When Pb2CdS3 [I4/mmm] (+0.5% biaxial strain in the (110) plane) is calculated with HSE06, the a-axis length is 4.176 Å, the c-axis length is 17.36 Å, the ρ is 6.835 g/cm³, the mean nearest-neighbour (NN) spacing is 2.668 Å, the distance from sulfur to the closest atom in its first coordination shell is 2.587 Å and the maximum first-shell S–neighbour separation r_max is 3.347 Å.